Computed values

Cl segregated to the Σ7 (21-30)[0001] symmetric tilt GB in hexagonal close-packed Ru, with 1.64 solute atoms per square nanometre
functional: GGA-PBEsol
remark: the same calculation in r2SCAN missed its lab check
segregation energy at the most favorable segregation site, referenced to the lowest-energy bulk Ru site (negative means segregation is favorable): -2.10 eV